DFT results

Pd$_4$Cu$_5$Si(122) slab (P$\bar{1}$, No. 2) by r2SCAN meta-GGA -> surface energy γ 1.49 J m-2
MgBe$_2$Te$_3$(100) slab (Cmc2$_1$, No. 36) by r²SCAN+rVV10 -> surface energy γ 0.43 J m-2
FeIn$_3$Al$_8$Sb$_{12}$(101) slab (P1, No. 1) by r²SCAN+rVV10 (remark: may be polar) -> surface energy γ 0.74 J m-2
Sc$_2$Rh$_5$P$_2$ (P4/mmm, No. 123) by r2SCAN meta-GGA -> E$_{form}$ -1.04 eV per atom
Ba8V7O22 (C2/m) by r²SCAN+U+rVV10 -> modulus of elasticity in shear 47 GPa, modulus of elasticity in tension 122 GPa
MgPdAl (Amm2, No. 38) by r2SCAN meta-GGA -> mean atomic volume 16.9 Å^3/atom
Ba2CdTe3 (Pnma) by HSE06 hybrid DFT -> theoretical direct band gap 2.16 eV, theoretical band gap including spin-orbit coupling 1.90 eV
ScTe2 (Immm) by r²SCAN+rVV10 -> compression modulus 55 GPa